Simulation summary

* Fe4Ba2S3Se3 (Amm2, No. 38): DFT-PBEsol (remark: doubtful) mean atomic volume 20 Å³ per atom
* IrLaP (I41md, No. 109), -2.25% equibiaxial strain in (110): PET-OMAD-S (machine-learned potential) (remark: without LO-TO splitting) highest phonon wavenumber at q = 0 (without LO–TO splitting) 370 cm⁻¹
* ZrHfEu2O6 (Fm-3m, No. 225): PBE+U unit-cell edge length a 8.311 angstrom
* BiSbSeTe2, sheet, +0.8% uniaxial strain in its plane, at right angles to a shortest lattice vector: DFT-PBEsol E_vac − E_CBM 4.7 eV